At the r²SCAN+rVV10 level, one Ar atom in non-crystalline InGaZnO$_{4}$ (at one cell's bottleneck, in a ring of 1 Ga, 2 In, 2 Zn and 5 O atoms, centred 1.79 Å from the nearest atom of the undisturbed glass, closest contact Ar to In 2.54 Å, at the transition state) (remark: a learned potential made the glass; bonds of the glass change; one of the path's saddles is unconfirmed, so the barrier may be too low; a lower path may be missing) shows a Bader charge of Ar of -0.02 e, a largest displacement of an atom of the glass of 1.65 Å and a strain energy of the glass of 2.66 eV.
According to PW6B95-D3(BJ)//ωB97X-D3(BJ), the gas-phase abstraction B(CH3)3 + CF3 → B(CH2)(CH3)2 + CHF3 has a reaction enthalpy at 298 K of -37.0 kJ/mol.
According to r²SCAN on HSE06 geometries, germanium incorporated on the gallium sublattice paired with the oxygen self-interstitial in monoclinic Ga$_{2}$O$_{3}$ (charge 0, spin 1/2, on the Ga site with 4 O at a mean 1.84 Å, about C1 symmetry, nucleus: Ge with 5 O at 1.79 to 1.88 Å, part of the defect, 1.88 Å from the atom with the most spin) (remark: this charge is never the stable one; the isotropic part lacks core polarization) has an isotropic ⁷³Ge hyperfine coupling a of 9.72 MHz and an axial ⁷³Ge hyperfine coupling b (A∥ = a + 2b) of -0.30 MHz.
According to TASK on r²SCAN geometries, rutile GeO2 (P42/mnm) with Cl on 3.12% of the O sites (2.2×10²¹ cm⁻³) (periodic array of neutral dopants, at the undoped r2SCAN lattice, no spin-orbit coupling) (remark: not checked against measurements) has a Fermi level above the conduction band edge (undoped host with as many electrons in rigid bands) of 1.492 eV and a density of states at the Fermi level (undoped host with as many electrons in rigid bands) of 3e+21 per eV per cm³.
According to r²SCAN+rVV10//rev-vdW-DF2, EtCp ligand dissociation, Al(N(CH$_{3}$)$_{2}$)2(EtCp)* → Al(N(CH$_{3}$)$_{2}$)2* + (EtCp)*, on the Al-terminated NiAl(100) surface (remark: the same calculation in rev-vdW-DF2 missed its lab check; an adsorbate's ring lies on the surface, and has nearly left its metal; the barrier may be far too high, as the path may not begin at the reactant's lowest pose; an earlier saddle may be higher; no saddle was found on the path) has an energy of the proposed path's top above the adsorbed reactant of 0.44 eV.
At the r²SCAN ΔSCF on r²SCAN+rVV10 geometries level, a Cl atom (bonded to 2 La of the surface) of reacted SiHCl3 (split into Cl2HSi (on La and O) and Cl (on La)) on clean hexagonal La$_{2}$O$_{3}$(0001) (θ = 0.83 nm⁻²) (remark: not checked against measurements; other products may be lower) shows an initial-state part of the Cl 2p3/2 shift (relative to Cl bonded to Si in gaseous SiHCl3) of -2.58 eV.
At the RPBE on rescaled rev-vdW-DF2 geometries level, out-diffusion of F at the tetragonal MoSi$_{2}$(110) surface terminated by both Mo and Si (1.9 F·nm⁻², most stable 2.15–4.3 Å subsurface site → most stable surface site) (remark: not checked against measurements; metastable, as a structure with a displaced host atom lies over 1 eV lower; the saddle leads to a state with a displaced host atom; not the effective barrier, as the route passes a lower minimum that would trap the atom) shows an energy of the saddle point relative to the starting site (without zero-point energy) of 0.02 eV.
At the rev-vdW-DF2 level, an ordered monolayer of the silanetriol C11H24O3Si (O-H* + R-Si(OH)3 → O-Si(OH)2R* + H2O, R = undec-10-enyl) on (0001)-oriented α-Al$_{2}$O$_{3}$ with a hydroxylated surface (15.3 bridging OH sites/nm²) (remark: not checked against measurements; the silanes aren't cross-linked; a small difference, which magnifies errors) shows a reaction energy per added molecule (on going from 3.41 to 5.11 per nm², negative if favourable) of 0.0 eV.
According to LC-ωPBE-D3(BJ)/SMD//B3LYP-D4, the aqueous cleavage of the Ge-Si bond of GeH2(OH)-SiH3 (a cluster model of SiGe) by HF2⁻ with NH4⁺ (3 further explicit waters, etchant at 1 mol/L, its parts already together, direct path with no adduct) (remark: this method missed its lab check) has a Gibbs energy of the reactant complex relative to the separated reactants (25 °C) of 21.7 kJ/mol, a Gibbs energy of the transition state relative to the separated reactants (Ge-F forms, Ge-Si breaks and H transfer, 25 °C) of 162.8 kJ/mol and a Gibbs energy of the product complex relative to the separated reactants (25 °C) of -6.8 kJ/mol.
At the harmonic transition-state theory on optB88-vdW//rev-vdW-DF2 level, the reaction Ni(CH$_{3}$)Cl* + H* → NiCl* + CH$_{4}$* on Al-terminated Ni$_{2}$Al$_{3}$(10-11) (remark: the same calculation in rev-vdW-DF2 missed its lab check on barriers; the saddle is only one stage's, and another may be higher; DFT didn't follow the whole path) shows a log10 of the forward rate constant in s⁻¹ (200 °C, per site at unit coverages) of -0.4, a log10 of the forward rate constant in s⁻¹ (300 °C, per site at unit coverages) of 2.0, a log10 of the forward rate constant in s⁻¹ (400 °C, per site at unit coverages) of 3.6 and a log10 of the backward rate constant in s⁻¹ (300 °C, per site at unit coverages) of 1.5.
At the DFT-r2SCAN level, sulfur incorporated on the oxygen sublattice paired with silicon incorporated on the hafnium sublattice in monoclinic HfO$_{2}$ (space group #14) (charge 0, on the O site with 4 Hf at 2.14 to 2.25 Å, atom: Hf with 6 O at 2.02 to 2.24 Å and 1 S at 2.50 Å, 2.5 Å from the defect) shows a Bader charge of Hf (ground state) of 2.59 e and a change in the Bader charge of Hf (from the perfect crystal) of -0.06 e.
According to BEEF-vdW on rev-vdW-DF2 geometries, an ordered monolayer of the carboxylic acid C8H8O2 (R-COOH → RCOO* + ½ H2, R = benzyl) on bare Ru(0001) (4.54 molecules per nm², 2 per cell) (remark: this kind of calculation missed its lab check; such changes were mostly too negative) has a change in work function on coating of -1.21 eV.
According to RPBE on r²SCAN geometries, Ir on Pt's site in PtAl2 (space group Fm-3m) (remark: not checked against measurements) has a solution energy (against bulk Ir and bulk Pt) of 0.54 eV.
At the RPBE level, a single Mo adatom at an A step (with a square microfacet) of Al(111) (remark: the same calculation in r2SCAN+rVV10 missed its lab check on metal adatoms; the adatom is metastable, as it's lower once it enters or rearranges the surface) shows an adsorption energy at the step's foot, from the free atom (negative if bound) of -4.107 eV.
According to r²SCAN+rVV10//rev-vdW-DF2, the reaction Rh(cod)(Cp)* → Rh(Cp)* + cod* on Rh(111) precovered with 7.6 O per nm² (1.57 nm² cell, cod: 1,5-cyclooctadiene) (remark: the same calculation in rev-vdW-DF2 missed its lab check on clean surfaces' barriers; the layer has a lower arrangement that the search missed; the saddle has no imaginary mode on a rigid slab; the energy of spin polarization is rev-vdW-DF2's; the search may have missed a lower arrangement of the layer; DFT didn't follow the whole path; the slab's lower magnetic state isn't used; the clean surface's value is doubtful) has an energy of the transition state less that on the clean surface, both relative to the gas of 0.42 eV.
According to r²SCAN+rVV10//rev-vdW-DF2, the reaction PtF* → Pt* + F* on Pt(111) (remark: the same calculation in rev-vdW-DF2 missed its lab check) has an activation barrier from the adsorbed reactant of 0.95 eV.
According to HSEsol, yttrium incorporated on the calcium sublattice paired with a calcium vacancy defect in fluorite CaF$_{2}$ (ground-state configuration in each charge state) (remark: not checked against measurements) has a lowest principal value of the elastic dipole (positive if it expands the crystal) (charge -1, Fermi level at the valence band top) of 5.7 eV, a middle principal value of the elastic dipole (positive if it expands the crystal) (charge -1, Fermi level at the valence band top) of 5.9 eV and a highest principal value of the elastic dipole (positive if it expands the crystal) (charge -1, Fermi level at the valence band top) of 6.3 eV.
According to PBEsol on r²SCAN geometries, dissolved Ca in Mo (space group Im-3m) (remark: the same calculation in r2SCAN missed its lab check on differences between solutes) has an equilibrium activation energy of diffusion by vacancies, from its most stable site of 3.99 eV.
According to r²SCAN with a full core hole, an O atom (neighbours Zn at 1.85 Å (which has 3 O), Ga at 1.96 Å (5 O), Zn at 1.98 Å (4 O), Zn at 2.10 Å (4 O); 3.27 Å from the defect) at an O vacancy (charge 0; the missing O was bonded to 4 Zn; nearest metals Zn at 1.6 Å, Zn at 1.8 Å, Zn at 1.9 Å, Zn at 2.6 Å and Ga at 3.5 Å) in amorphous InGaZnO_x (In/Ga/Zn molar ratio 1/3/6) (1 eV line broadening, absolute energy scale set by the measured peak of ZnO) (remark: not checked against measurements; a learned potential made the glass) has a peak cross-section of the O K-edge absorption (1st of 3 peaks) of 0.81 Mb, a peak cross-section of the O K-edge absorption (2nd of 3 peaks) of 0.93 Mb and a peak cross-section of the O K-edge absorption (3rd of 3 peaks) of 0.58 Mb.
At the RPBE//r²SCAN+rVV10 level, the reaction In(CH3)2* + H* → InCH3* + CH4(g) (elimination from an adsorbed fragment; the group's CH3 leaves with the other site's H) at two bonded surface atoms (In-H and N-In(CH3)2) on otherwise uncovered (10-10) surface of InN (surface cell area 1.61 nm²) (remark: not checked against measurements; the surface rearranged as it relaxed) shows a desorption energy of the gaseous product of -0.12 eV.
According to DFT-HSE06, N on Sb's site in Al2SbAs (space group P-4m2) (an ordered alloy) has a distance from the N atom to its nearest neighbour, Al (charge 0) of 2.03 Å and a displacement of the N atom from the lattice site (charge 0) of 0.01 Å.
According to DFT-r2SCAN, an O atom (bonded to 4 In and 1 Zn; to 3 In and 1 Zn without the defect; 3.89 Å from the defect) at an O vacancy with one H 2.2 Å away (charge -1; as H on metal; the missing O was bonded to 2 In and 1 Zn; the metals nearest to the vacant site are In at 1.6 Å, In at 1.8 Å, Zn at 2.3 Å, In at 3.2 Å and In at 3.3 Å) in amorphous In-Zn oxide (In:Zn = 1:1) (remark: not checked against measurements; a learned potential made the glass; the structure isn't a minimum in HSE06; it may ionize in a larger cell; metals trap two of the electrons, and in HSE06 such forms are almost never as stable as charge +1; without the cell's charged background, about 0.2 eV higher per unit of positive charge; with the core hole its sign may differ) has an initial-state O 1s binding-energy shift (relative to its element's mean in the defect-free film) of -0.31 eV and an initial-state O 1s binding-energy shift (relative to the same atom without the defect) of 0.05 eV.
At the DFT-HSE06 level, cobalt incorporated on the indium sublattice in bixbyite In$_{2}$O$_{3}$ (space group #206) (S$_{6}$ In site, +1 charge, spin-polarized with 1 unpaired electron(s)) shows an on-site force constant of Co (softest direction) of 20.1 eV/Å², an on-site force constant of Co (intermediate direction) of 26.9 eV/Å² and an on-site force constant of Co (stiffest direction) of 26.9 eV/Å².
According to HSE06 ΔSCF on r²SCAN geometries, an arsenic-on-gallium antisite defect paired with a gallium-on-arsenic antisite defect in zincblende GaAs (charge 0, atom: Ga with 3 Ga at 2.38 to 2.39 Å and 1 As at 2.49 Å, part of the defect) (remark: such values missed their lab check, which had only other elements; one k-point can split like atoms by about 0.3 eV) has a core-level Ga 2p binding-energy shift (relative to the perfect crystal) of -1.17 eV.